Ti$_3$CO$_3$ (P2$_1$/m) was studied in DFT (r2SCAN), where its n(Ti 3d) per atom summed over filled states equals 2.4, its DOS-weighted average of E − E$_F$ over occupied Ti 3d states equals -4.32 eV, its n(C 2p) per atom summed over filled states equals 3.4, its DOS-weighted average of E − E$_F$ over occupied C 2p states equals -4.07 eV, its n(O 2p) per atom summed over filled states equals 4.9 and its DOS-weighted average of E − E$_F$ over occupied O 2p states equals -5.71 eV.
Within r2SCAN+rVV10, TlGdSiS4 (P21) is found to have a n(Si 3p) per atom summed over filled states of 2.2, a n(S 3p) per atom summed over filled states of 4.6 and a barycentre of the filled part of the S 3p band referenced to the valence band edge E$_v$ of -1.94 eV.
C$_{14}$H$_{28}$CoN$_2$O$_{16}$P$_4$ (P$\bar{1}$) was studied in r2SCAN+rVV10, where its n(C 2p) per atom summed over filled states equals 2.9, its barycentre of the filled part of the C 2p band referenced to the valence band edge E$_v$ equals -5.46 eV, its n(P 3p) per atom summed over filled states equals 1.1, its barycentre of the filled part of the P 3p band referenced to the valence band edge E$_v$ equals -7.36 eV, its n(O 2p) per atom summed over filled states equals 4.9 and its barycentre of the filled part of the O 2p band referenced to the valence band edge E$_v$ equals -5.20 eV.
DyNd$_2$Tl$_3$Te$_6$ (C2/m) was studied in r2SCAN+rVV10, where its n(Tl 6s) per atom summed over filled states equals 1.9, its barycentre of the filled part of the Tl 6s band referenced to the valence band edge E$_v$ equals -5.34 eV, its n(Tl 6p) per atom summed over filled states equals 1.0, its n(Nd 5d) per atom summed over filled states equals 1.9, its n(Dy 5d) per atom summed over filled states equals 1.9 and its n(Te 5s) per atom summed over filled states equals 1.7.
Sn$_3$Zn$_5$Ba$_2$ (Ibam) was studied in DFT (r2SCAN), where its n(Sn 5p) per atom summed over filled states equals 3.9 and its DOS-weighted average of E − E$_F$ over occupied Sn 5p states equals -2.39 eV.
Within r2SCAN+U, FeCu$_6$O$_8$ (Fm$\bar{3}$m) is found to have a n(Cu 3d) per atom summed over filled states of 9.2, a DOS-weighted average of E − E$_F$ over occupied Cu 3d states of -4.27 eV, a n(Fe 3d) per atom summed over filled states of 5.6, a DOS-weighted average of E − E$_F$ over occupied Fe 3d states of -6.52 eV, a n(O 2p) per atom summed over filled states of 5.1 and a DOS-weighted average of E − E$_F$ over occupied O 2p states of -3.95 eV.
Cu$_6$GeTaS$_8$ (P6$_3$mc) was studied in DFT (r2SCAN), where its n(S 3p) per atom summed over filled states equals 4.7 and its DOS-weighted average of E − E$_F$ over occupied S 3p states equals -3.75 eV.
AgIBr (P$\bar{1}$) was studied in r2SCAN+rVV10, where its n(Ag 4d) per atom summed over filled states equals 9.9, its barycentre of the filled part of the Ag 4d band referenced to the valence band edge E$_v$ equals -2.90 eV, its n(I 5p) per atom summed over filled states equals 5.0, its barycentre of the filled part of the I 5p band referenced to the valence band edge E$_v$ equals -2.57 eV, its n(Br 4p) per atom summed over filled states equals 5.5 and its barycentre of the filled part of the Br 4p band referenced to the valence band edge E$_v$ equals -2.76 eV.
Sn$_3$InAu$_4$Ba$_2$ (P$\bar{4}$m2) was studied in DFT (r2SCAN), where its n(Ba 5p) per atom summed over filled states equals 6.0, its DOS-weighted average of E − E$_F$ over occupied Ba 5p states equals -13.68 eV, its n(Au 5d) per atom summed over filled states equals 9.7, its DOS-weighted average of E − E$_F$ over occupied Au 5d states equals -4.79 eV, its n(In 5s) per atom summed over filled states equals 1.4 and its DOS-weighted average of E − E$_F$ over occupied In 5s states equals -5.32 eV.
Within DFT (r2SCAN), ordered TiGa$_{0.5}$Al$_{1.5}$ (Cmmm) is found to have a n(Al 3p) per atom summed over filled states of 2.2 and a DOS-weighted average of E − E$_F$ over occupied Al 3p states of -3.63 eV.
CuC$_6$O$_4$N$_8$H$_4$ (P$\bar{1}$) was studied in r2SCAN+rVV10, where its n(Cu 3d) per atom summed over filled states equals 9.2, its barycentre of the filled part of the Cu 3d band referenced to the valence band edge E$_v$ equals -2.16 eV, its n(C 2p) per atom summed over filled states equals 2.3, its barycentre of the filled part of the C 2p band referenced to the valence band edge E$_v$ equals -5.07 eV, its n(O 2p) per atom summed over filled states equals 4.4 and its barycentre of the filled part of the O 2p band referenced to the valence band edge E$_v$ equals -3.30 eV.
ScHfRh (P4/nmm) was studied in DFT (r2SCAN), where its n(Sc 3d) per atom summed over filled states equals 1.8, its DOS-weighted average of E − E$_F$ over occupied Sc 3d states equals -1.73 eV, its n(Hf 5d) per atom summed over filled states equals 3.0, its DOS-weighted average of E − E$_F$ over occupied Hf 5d states equals -1.99 eV, its n(Rh 4d) per atom summed over filled states equals 8.4 and its DOS-weighted average of E − E$_F$ over occupied Rh 4d states equals -3.05 eV.
PaGaKBr$_6$ (P$\bar{3}$1c) was studied in r2SCAN+rVV10, where its n(K 3p) per atom summed over filled states equals 6.0, its barycentre of the filled part of the K 3p band referenced to the valence band edge E$_v$ equals -14.06 eV, its n(Ga 4s) per atom summed over filled states equals 2.0, its barycentre of the filled part of the Ga 4s band referenced to the valence band edge E$_v$ equals -3.89 eV, its n(Ga 4p) per atom summed over filled states equals 0.9 and its n(Pa 6d) per atom summed over filled states equals 2.2.
SnAu$_2$Mg$_7$ (I4/mmm) was studied in DFT (r2SCAN), where its n(Au 5d) per atom summed over filled states equals 9.8, its DOS-weighted average of E − E$_F$ over occupied Au 5d states equals -5.25 eV, its n(Sn 5s) per atom summed over filled states equals 1.8, its DOS-weighted average of E − E$_F$ over occupied Sn 5s states equals -7.60 eV, its n(Sn 5p) per atom summed over filled states equals 4.3 and its DOS-weighted average of E − E$_F$ over occupied Sn 5p states equals -2.70 eV.
C14H16CdN2O6 (P21/c) was studied in r2SCAN+rVV10, where its n(N 2p) per atom summed over filled states equals 3.5, its barycentre of the filled part of the N 2p band referenced to the valence band edge E$_v$ equals -3.98 eV, its n(H 1s) per atom summed over filled states equals 0.6, its barycentre of the filled part of the H 1s band referenced to the valence band edge E$_v$ equals -5.72 eV, its n(Cd 4d) per atom summed over filled states equals 10 and its barycentre of the filled part of the Cd 4d band referenced to the valence band edge E$_v$ equals -5.95 eV.
UGaI$_6$ (C2/m) was studied in r2SCAN+rVV10, where its n(I 5p) per atom summed over filled states equals 5.1 and its barycentre of the filled part of the I 5p band referenced to the valence band edge E$_v$ equals -2.18 eV.